{"formula": "Cs7Ni4F15", "sg": "P2_1/c", "xc": "r2SCAN+U and HSE06", "static permittivity": 6.5}
{"formula": "2H-CsNiF3", "xc": "r2SCAN+U and HSE06", "static permittivity": 8.3}
{"formula": "CaZn(TeO3)2", "sg": "C2/c", "xc": "r2SCAN and r2SCAN+rVV10", "static permittivity": 9.0}
{"formula": "BaEr2S4", "sg": "Pnma", "xc": "r2SCAN meta-GGA", "static permittivity": 14.3}
{"formula": "Sr2ScGaO5", "sg": "Ima2", "xc": "r2SCAN meta-GGA", "static permittivity": 15.7}
{"formula": "ZnMnS2", "sg": "P3m1", "xc": "r2SCAN and HSE06", "static permittivity": 8.0}
{"formula": "SrInAsO", "sg": "P63mc", "xc": "r2SCAN meta-GGA", "static permittivity": 13.0}
{"formula": "spinel Y2MgSe4", "xc": "r2SCAN and r2SCAN+rVV10", "static permittivity": 12.1}
{"formula": "YTiSi2O7", "sg": "C2", "xc": "r2SCAN+U and HSE06", "static permittivity": 9.7}
{"formula": "InGeTe3", "sg": "R-3", "xc": "r2SCAN and r2SCAN+rVV10", "static permittivity": 17.9}
{"formula": "GeB3", "sg": "Imma", "xc": "r2SCAN meta-GGA", "static permittivity": 11.8}
{"formula": "InAlSb2", "sg": "R3m", "xc": "r2SCAN and r2SCAN+rVV10", "static permittivity": 13.7}
{"formula": "beta-BiNbO4", "xc": "r2SCAN meta-GGA", "static permittivity": 45.7, "measured": "BiNbO4 (Pnna): static permittivity = 41 (ceramic, sintered at 920 C with ZnO-B2O3 aid, microwave frequency)"}
{"formula": "Li2SeO4·H2O", "sg": "P21", "xc": "r2SCAN meta-GGA", "static permittivity": 5.1}
{"formula": "YIn(BO3)2", "sg": "R-3", "xc": "r2SCAN meta-GGA", "static permittivity": 11.1}
{"formula": "BOF", "sg": "Cm", "xc": "r2SCAN and r2SCAN+rVV10", "static permittivity": 3.0}
{"formula": "Hg3Se2Cl2", "sg": "I2_13", "xc": "r2SCAN and r2SCAN+rVV10", "static permittivity": 14.2}
{"formula": "SrCd2P2", "sg": "P-3m1", "xc": "r2SCAN meta-GGA", "static permittivity": 18.4}
{"formula": "CaLa2GeO6", "sg": "R-3", "xc": "r2SCAN meta-GGA", "static permittivity": 26.1}
{"formula": "AgHf2TeO8", "sg": "Cmmm", "xc": "r2SCAN and HSE06", "static permittivity": 17.0}
{"formula": "Ca2RhNbO6", "sg": "P2_1/c", "xc": "r2SCAN meta-GGA", "static permittivity": 22.5}
{"formula": "Zn(OH)F", "sg": "Pnma", "xc": "r2SCAN meta-GGA", "static permittivity": 7.9}
{"formula": "ordered Sr0.8Ca0.2O", "sg": "I4/m", "xc": "r2SCAN meta-GGA", "static permittivity": 19.3}
{"formula": "huntite-type DyAl3(BO3)4", "xc": "r2SCAN meta-GGA", "static permittivity": 10.2}
{"formula": "VOF3", "sg": "P2_1/c", "xc": "r2SCAN and r2SCAN+rVV10", "static permittivity": 4.8}
{"formula": "ordered PbZr0.75Ti0.25O3", "sg": "Pm", "xc": "r2SCAN meta-GGA", "static permittivity": 63.9, "measured": "PbZr0.75Ti0.25O3 (alloy): static permittivity = 380 (ceramic, doped with 1 mol% Nb2O5)"}
{"formula": "CaSnTeO6", "sg": "P312", "xc": "r2SCAN meta-GGA", "static permittivity": 9.0}
{"formula": "Mg5CoO6", "sg": "C2/m", "xc": "r2SCAN+U and HSE06", "static permittivity": 10.2}
{"formula": "SrCaAuSb", "sg": "F-43m", "xc": "r2SCAN and r2SCAN+rVV10", "static permittivity": 35.7}
{"formula": "LaNiIrO6", "sg": "P312", "xc": "r2SCAN+U and HSE06", "static permittivity": 22.5}
{"formula": "FeInF6", "sg": "R-3", "xc": "r2SCAN+U and HSE06", "static permittivity": 6.8}
{"formula": "Ca2MoO5", "sg": "C2", "xc": "r2SCAN meta-GGA", "static permittivity": 9.7}